Simulation summary

Hf2Pt9Ga (P4/mmm) / r2SCAN / electronic density of states near the Fermi level (within about 0.4 eV) 0.363 states/eV per atom
Zr2PdNi3In2 (No. 115), Ti(Zr) center, 1 of 8 replaced / HSE06 / electronic density of states near the Fermi level (within about 0.4 eV) 0.520 states/eV per atom
Cu9ZnGa2 (No. 123) / GAM / electronic density of states near the Fermi level (within about 0.4 eV) 0.272 states/eV per atom
Ni3Al2ZnGa (No. 12) / vdW-DF3-opt1 / electronic density of states near the Fermi level (within about 0.4 eV) 0.478 states/eV per atom
IrNi3Si2 (No. 26) / HSE06 / electronic density of states near the Fermi level (within about 0.4 eV) 0.182 states/eV per atom
Sc2IrAg (No. 225) / MGGAC / electronic density of states near the Fermi level (within about 0.4 eV) 0.569 states/eV per atom
ZrNb2Si2C5 (P3m1) / OFR2 / electronic density of states near the Fermi level (within about 0.4 eV) 0.294 states/eV per atom
MgPd2Ag (No. 123), V(Ag)^{0} center, periodic cell with 32 atoms / HSE06 / electronic density of states near the Fermi level (within about 0.4 eV) 0.228 states/eV per atom
Ba2Pd3AgIn4 (No. 21) / HSE06 / electronic density of states near the Fermi level (within about 0.4 eV) 0.485 states/eV per atom
Sr2Pt3PdAl4 (No. 115), Pt(Al)^{0} center (site 1 of 3), periodic cell with 30 atoms / HSE06 / electronic density of states near the Fermi level (within about 0.4 eV) 0.367 states/eV per atom
Nb5Si3 (P63/mcm) / LDA / electronic density of states near the Fermi level (within about 0.4 eV) 0.714 states/eV per atom
Co8Pt (No. 139) / PBEsol / electronic density of states near the Fermi level (within about 0.4 eV) 1.098 states/eV per atom / DOS spin polarization near EF -58.13 % / maximum local spin moment 1.731 μB
MAX-phase Ta2GaC, Lu(Ta) center, 1 of 16 replaced / optPBE-vdW / electronic density of states near the Fermi level (within about 0.4 eV) 0.368 states/eV per atom
TaNb3Co8Al4 (No. 221) / LAK / electronic density of states near the Fermi level (within about 0.4 eV) 0.233 states/eV per atom / DOS spin polarization near EF 87.45 % / maximum local spin moment 1.278 μB
CeNi2Al3 (No. 191) / MS1 (remark: doubtful: the result may have an error that comes from the set-up or the analysis) / electronic density of states near the Fermi level (within about 0.4 eV) 1.121 states/eV per atom
ZrTi2Ni4Ge4 (No. 44) / PBEsol / electronic density of states near the Fermi level (within about 0.4 eV) 0.545 states/eV per atom / mixing enthalpy with respect to Immm Zr3Ni4Ge4 and Immm Ti3Ni4Ge4 13.94 meV per atom
Sr2CaAu2 (No. 127), Sr(Ca)^{0} center, periodic cell with 40 atoms / HSE06 / electronic density of states near the Fermi level (within about 0.4 eV) 0.495 states/eV per atom
Zr6FeSb2 (P-62m) / LDA / electronic density of states near the Fermi level (within about 0.4 eV) 0.988 states/eV per atom
SrMgCu2 (No. 194), Cu(Mg)^{0} center, periodic cell with 32 atoms / r2SCAN-L / electronic density of states near the Fermi level (within about 0.4 eV) 0.463 states/eV per atom
Cu2InSe2S (No. 9), S(Se)^{0} center (next to 2 Cu and 2 In), periodic cell with 36 atoms / HSE06 / electronic density of states near the Fermi level (within about 0.4 eV) 0.393 states/eV per atom
Mg5Pd (No. 123), V(Mg)^{0} center (site 2 of 3), periodic cell with 24 atoms / HSE06 / electronic density of states near the Fermi level (within about 0.4 eV) 0.317 states/eV per atom
Zr5Pb3Te (No. 193), V(Zr)^{0} center (7-fold site), periodic cell with 36 atoms / rev-vdW-DF2 / electronic density of states near the Fermi level (within about 0.4 eV) 0.570 states/eV per atom
YSi3 (I4/mmm), Gd substituting for Y (site 1 of 2), 1 in 8 / PBEsol+U+SOC / electronic density of states near the Fermi level (within about 0.4 eV) 0.369 states/eV per atom / total spin moment ms of the cell 6.973 μB / maximum local spin moment 6.863 μB / maximum on-site orbital magnetic moment (absolute value) 0.002 μB
H4FeNBr3 (P63), P substituting for N, 1 in 4 / PBEsol / electronic density of states near the Fermi level (within about 0.4 eV) 0.275 states/eV per atom / DOS spin polarization near EF -99.70 % / total spin moment ms of the cell 16 μB / maximum local spin moment 3.466 μB